Within DFT-r2SCAN, kuksite (Pb3Zn3(TeO6)(PO4)2) is found to have a mean Bader charge (Pb) of 1.50 e, a mean Bader charge (Zn) of 1.39 e, a mean Bader charge (P) of 3.85 e, a mean Bader charge (Te) of 3.44 e and a mean Bader charge (O) of -1.41 e.

monoclinic Cs2AsTe3 (No. 14) was studied in r²SCAN+rVV10, where its mean Bader charge (Cs) equals 0.77 e, its mean Bader charge (As) equals -0.05 e and its mean Bader charge (Te) equals -0.50 e.

Within r²SCAN+U, MnTiO3 (R3c) is found to have a mean Bader charge (Mn) of 1.55 e, a mean Bader charge (Ti) of 2.36 e and a mean Bader charge (O) of -1.30 e.

orthorhombic Ce2CoRu (No. 59) was studied in DFT-r2SCAN, where its mean Bader charge (Ce) equals 0.97 e, its mean Bader charge (Co) equals -0.81 e and its mean Bader charge (Ru) equals -1.13 e.

SrCaMnGaO5 (C2) was studied in r²SCAN+U, where its mean Bader charge (Sr) equals 1.61 e, its mean Bader charge (Ca) equals 1.60 e, its mean Bader charge (Mn) equals 1.82 e, its mean Bader charge (Ga) equals 1.86 e and its mean Bader charge (O) equals -1.37 e.

Within r²SCAN+rVV10, monoclinic BiInS2 (No. 11) is found to have a mean Bader charge (Bi) of 1.04 e, a mean Bader charge (In) of 0.80 e and a mean Bader charge (S) of -0.92 e.

Within DFT-r2SCAN, monoclinic IrZn4Ga (No. 15) is found to have a mean Bader charge (Ir) of -1.17 e, a mean Bader charge (Zn) of 0.22 e and a mean Bader charge (Ga) of 0.29 e.

orthorhombic MgRu2Si (No. 63) was studied in DFT-r2SCAN, where its mean Bader charge (Mg) equals 1.59 e, its mean Bader charge (Ru) equals -1.18 e and its mean Bader charge (Si) equals 0.77 e.

Rb2TbHoTe4 (P2/m) was studied in r²SCAN+rVV10, where its mean Bader charge (Rb) equals 0.77 e, its mean Bader charge (Tb) equals 1.79 e, its mean Bader charge (Ho) equals 1.81 e and its mean Bader charge (Te) equals -1.29 e.

Within DFT-r2SCAN, monoclinic Ti6Ir2N (No. 12) is found to have a mean Bader charge (Ti) of 1.25 e, a mean Bader charge (Ir) of -2.80 e and a mean Bader charge (N) of -1.90 e.

Within DFT-r2SCAN, tetragonal Ca2Pt3AgGa4 (No. 115) is found to have a mean Bader charge (Ca) of 1.47 e, a mean Bader charge (Pt) of -1.41 e, a mean Bader charge (Ag) of -0.34 e and a mean Bader charge (Ga) of 0.41 e.

cubic ScHfRhPd (No. 216) was studied in DFT-r2SCAN, where its mean Bader charge (Sc) equals 1.60 e, its mean Bader charge (Hf) equals 1.61 e, its mean Bader charge (Rh) equals -1.75 e and its mean Bader charge (Pd) equals -1.45 e.

Within r²SCAN+rVV10, monoclinic Y6Te5Se (No. 12) is found to have a mean Bader charge (Y) of 1.61 e, a mean Bader charge (Te) of -1.52 e and a mean Bader charge (Se) of -2.09 e.

Within r²SCAN+rVV10, tetragonal SrBi2Sb (No. 123) is found to have a mean Bader charge (Sr) of 1.35 e, a mean Bader charge (Bi) of -0.33 e and a mean Bader charge (Sb) of -0.68 e.

CrNi6Rh2 (C2/m) was studied in DFT-r2SCAN, where its mean Bader charge (Cr) equals 0.92 e, its mean Bader charge (Ni) equals 0.00 e and its mean Bader charge (Rh) equals -0.47 e.

tetragonal VCrRh2 (No. 123) was studied in DFT-r2SCAN, where its mean Bader charge (V) equals 1.11 e, its mean Bader charge (Cr) equals 0.78 e and its mean Bader charge (Rh) equals -0.94 e.

Within r²SCAN+U, tetragonal PbVF5 (No. 87) is found to have a mean Bader charge (Pb) of 1.67 e, a mean Bader charge (V) of 2.12 e and a mean Bader charge (F) of -0.76 e.

orthorhombic Rb3Al2(PO4)3 (No. 36) was studied in DFT-r2SCAN, where its mean Bader charge (Rb) equals 0.90 e, its mean Bader charge (Al) equals 2.59 e, its mean Bader charge (P) equals 3.88 e and its mean Bader charge (O) equals -1.63 e.

Within r²SCAN+U, trigonal LiCaVF6 (No. 149) is found to have a mean Bader charge (Li) of 0.92 e, a mean Bader charge (Ca) of 1.72 e, a mean Bader charge (V) of 2.12 e and a mean Bader charge (F) of -0.79 e.

Within r²SCAN+rVV10, PdSnS4 (P2/m) is found to have a mean Bader charge (Pd) of 0.61 e, a mean Bader charge (Sn) of 1.68 e and a mean Bader charge (S) of -0.57 e.

murdochite-type Ni6MnO8 (No. 225) was studied in r²SCAN+U, where its mean Bader charge (Ni) equals 1.31 e, its mean Bader charge (Mn) equals 1.97 e and its mean Bader charge (O) equals -1.23 e.

monoclinic VMo4Al (No. 12) was studied in DFT-r2SCAN, where its mean Bader charge (V) equals 0.72 e, its mean Bader charge (Mo) equals -0.39 e and its mean Bader charge (Al) equals 0.83 e.

orthorhombic RbNiUSe3 (No. 63) was studied in r²SCAN+rVV10, where its mean Bader charge (Rb) equals 0.81 e, its mean Bader charge (Ni) equals 0.30 e, its mean Bader charge (U) equals 1.89 e and its mean Bader charge (Se) equals -1.00 e.

VPd3Pt (Cmcm) was studied in DFT-r2SCAN, where its mean Bader charge (V) equals 1.35 e, its mean Bader charge (Pd) equals -0.22 e and its mean Bader charge (Pt) equals -0.67 e.